DFT results

1. Sc2TaVO8 [No. 82], (001) in-plane biaxial strain of -3%, no out-of-plane cell relaxation: GGA-PBEsol hole mass (harmonic mean over directions) 1.882 m_e, energy relative to the unstrained cell 30.60 meV/atom, mean in-plane stress, positive in tension -16.67 GPa
2. Sc2GeSiO7 [No. 8]: GGA-PBEsol (remark: doubtful) hole mass (harmonic mean over directions) 3.024 m_e
3. LuScSi2O7 [C2], +3% biaxial strain in the (001) plane, other dimensions held: GGA-PBEsol (remark: doubtful) hole mass (harmonic mean over directions) 2.148 m_e
4. Cd5SeTe4 [No. 82], under uniaxial strain of +3% in the [110] direction: GGA-PBEsol hole mass (harmonic mean over directions) 0.132 m_e, energy relative to the unstrained cell 2.995 meV/atom, uniaxial stress, positive in tension 1.036 GPa